First-principles data

Calculations on LaCmBr3Cl3 (P-6) (-1.5% [11-20] uniaxial strain) with HSE06 hybrid DFT yield a net magnetization of 0.88 Bohr magnetons per atom.